First-principles data

At the DFT-r2SCAN level, Ta_Si at the C core of the 30° Shockley partial dislocation in silicon carbide [F-43m] (Burgers vector 1/6⟨112⟩, line along ⟨110⟩, glide plane (111), core structure: glide set, with its core atoms paired along the line, one defect per 12.3 Å of line) (remark: not checked against measurements) shows a charge transition level ε(+1/0) at the dislocation core, relative to the bulk VBM of 1.10 eV and a charge transition level ε(0/-1) at the dislocation core, relative to the bulk VBM of 1.44 eV.
At the DFT (LDA) level, an antiparallel bilayer of WGe2N4 in AbBcBbA BaAcAaB stacking (stacking written from the bottom layer up, anion sites capitalized) (remark: not checked against measurements) shows an interlayer separation measured between the facing planes of atoms of 2.728 angstrom, an interlayer C-mode frequency (rigid-layer approximation) of 20.3 1/cm and a layer-breathing phonon frequency with the layers treated as rigid of 25.6 1/cm.
According to rev-vdW-DF2, the reaction Cu(C2H4)* → Cu* + C2H4* on Al/Cu-terminated η2-CuAl(001) (axes b < c < a) (remark: this method puts whole depositions too far uphill) has a reaction energy with each species adsorbed separately of -0.16 eV.
According to DFT-r2SCAN, tellurium at the arsenic position next to beryllium at the aluminum position (Te_As–Be_Al) in aluminum arsenide (charge 0, C3v symmetry, local vibrational mode: the only one, 2-fold degenerate) has a harmonic wavenumber of 494 1/cm and a harmonic vibrational frequency (64-site supercell, single k-point) of 497 1/cm.
According to r2SCAN+rVV10//rev-vdW-DF2, H2 on the (0001) surface of ruthenium precovered with 5.9 CO species per nm² (periodic surface cell of 1.02 square nanometres) (remark: the same calculation in rev-vdW-DF2 missed its lab check on clean surfaces) has a surface binding energy of the adsorbate, Eb (negative if bound) of -0.62 eV.
At the DD-RSH-CAM level, K on Mg's site in MgZnO2 [Pmc21] (an ordered alloy) shows a shortest K–O bond length, q = +1 of 2.38 angstrom, an off-center displacement of K (charge state +1) of 0.15 angstrom, a shortest K–O bond length, q = 0 of 2.38 angstrom, an off-center displacement of K (charge state 0) of 0.17 angstrom, a shortest K–O bond length, q = -1 of 2.40 angstrom and an off-center displacement of K (charge state -1) of 0.15 angstrom.
At the HSE06 ΔSCF on r2SCAN geometries level, a Ga atom (with a share of the trapped electrons; neighbours O at 1.87, 1.93 and 1.93 Å; nearest metal Zn at 2.58 Å; 1.62 Å from the defect) at an O vacancy (charge 0; the missing O was bonded to 1 Ga and 2 Zn; nearest metals Zn at 1.6 Å, Ga at 1.6 Å, Zn at 2.1 Å, Zn at 3.3 Å and Ga at 3.3 Å) in amorphous InGaZnO_x (In/Ga/Zn molar ratio 1/1/2) (remark: not checked against measurements; a learned potential made the glass; includes a lasting rearrangement of the glass) shows a core-electron binding energy shift ΔCEBE of Ga 2p from the Ga mean in the defect-free film of -0.58 eV.
According to ωB97M-V/SMD//B3LYP-D4 with 12 explicit outer waters, the aqueous [Cu(C2H4NO2)(H2O)] complex (T-shaped, singlet, ligand bound by 1 O on N and 1 carbonyl O, protonated at amide N; ligand, in any protonation state: acetohydroxamate) has a total IAO charge on the outer water molecules of -0.10 e.
According to RPBE//rev-vdW-DF2, the dissociation of adsorbed SiH2I2 into adsorbed SiHI2 and adsorbed H on the Si-terminated (011) surface of IrSi (b < a < c setting) precovered with 8.9 Cl per nm² (periodic surface cell of 1.57 square nanometres) (remark: only an estimate, as no saddle converged) has a reverse activation energy relative to the separately adsorbed products of 1.94 eV and an ETS − E(gas-phase reactant) of 2.59 eV.
At the PBEsol on HSE06 geometries level, zirconium at the hafnium position next to silicon at the hafnium position (Zr_Hf–Si_Hf) in baddeleyite-type hafnium oxide (charge +1, spin 1/2, about C1 symmetry, nucleus: Si with 5 O at 1.70 to 1.89 Å, part of the defect, 2.76 Å from the atom with the most spin) shows an integrated spin magnetization in the atom's Voronoi volume of -0.005 electrons.
At the DFT-r2SCAN level, N diffusion along the Σ17 (530)[001] symmetric tilt grain boundary in bcc Mo (remark: this method missed its lab check) shows an energy of substitutional N relative to the lowest-energy N configuration there of 1.19 eV and an energy of N in the interstitial position above its ground-state configuration there of 0.00 eV.
According to DFT-PBEsol, the band of the C-C stretch of CH bonded to two C and Hf (the lower in wavenumber of 2 such; one mode per cell) at the reacting site after the step O-Hf(C5H5)(NMe2)(OH)* + H2O → O-Hf(C5H5)(OH)2* + HNMe2 (earlier: HfCp(NMe2)3 binds at O-H and loses NMe2 as HNMe2, then H2O replaces the grafted group's NMe2 with OH, releasing HNMe2) on α-cristobalite SiO2(101) with 4.9 single silanols per nm² (1.6 nm² cell) (remark: the product may have lower forms) has an average interatomic distance in the bonds that stretch of 1.419 angstrom.
At the binary-encounter-Bethe (BEB) theory on Hartree-Fock orbitals with an ωB97M-V threshold level, gaseous FeCpEt(CO)2 (name: dicarbonyl(cyclopentadienyl)(ethyl)iron) (remark: not checked against measurements) shows an electron-impact total ionization cross section (TICS) at 50 eV of 21.4 Å², an electron-impact total ionization cross section (TICS) at 70 eV of 23.5 Å², an electron-impact total ionization cross section (TICS) at 100 eV of 23.7 Å², an electron-impact total ionization cross section (TICS) at 200 eV of 19.9 Å², an electron-impact total ionization cross section (TICS) at 500 eV of 12.3 Å² and an electron-impact total ionization cross section (TICS) at 1000 eV of 7.59 Å².
According to PBEsol on rescaled r2SCAN geometries, a free-standing [2-1-10] NW (diameter 0.66 nm) of Ni2Al3 [P-3m1] (Al6Ni4 per period, 10 atoms in total) has an electronic density of states at the Fermi energy, N(EF) of 0.703 states/(eV atom).
According to PBEsol + Landauer transport, the (21-34) boundary between twin-related grains of WC-type TaN (remark: the same calculation in r2SCAN missed its lab check on pure metals' clean boundaries; a lower structure may exist; sensitive to the cell, as the crystal has few channels) has a specific resistance (resistance × area) of 85.6 fΩ m², an electron reflection coefficient R (mean) of 76.3 % and a Landauer–Büttiker conductance per unit area of 0.008921 ×10¹⁵ S/m².
At the DFT-HSE06 level, zinc at the tin position next to niobium at the tin position (Zn_Sn–Nb_Sn) in rutile tin dioxide (charge +1, spin 1, about C1 symmetry, nucleus: Zn with 4 O at 1.93 to 2.22 Å, part of the defect, 2.32 Å from the atom with the most spin) (remark: the isotropic part lacks core polarization) shows an isotropic hyperfine coupling constant of ⁶⁷Zn of -6.88 MHz and a ⁶⁷Zn dipolar hyperfine coupling T (A∥ = a_iso + 2T) of 0.36 MHz.